1. As vacancy with added H near the Al2O3/As-terminated GaAs(001) interface, top interface Al2O3/GaAs(001) with As termination, no. 1, 0.7 Å on the GaAs side: DFT (r2SCAN) (remark: one site in one model; the glass itself may hold the carrier; its depth differs with its charge; the same calculation in HSE06 missed its lab check) transition level above valence band of GaAs (0/-1) 0.46 eV
2. Ga on As's site near the interface of HfO2 on GaAs(110), 3.1 Å into the GaAs from interface 1, the upper (110) face of GaAs against HfO2, at a site bonded to 4 Ga: hybrid DFT (HSE06) (remark: one site in one model; a metastable level; this method missed its lab check) transition level above valence band of GaAs (+1/0) 0.13 eV, transition level below conduction band of GaAs (+1/0) 1.11 eV, transition level above valence band of amorphous HfO2 (+1/0) 3.59 eV, transition level below conduction band of amorphous HfO2 (+1/0) 1.97 eV, transition level above valence band of GaAs (0/-1) 0.85 eV, transition level below conduction band of GaAs (0/-1) 0.40 eV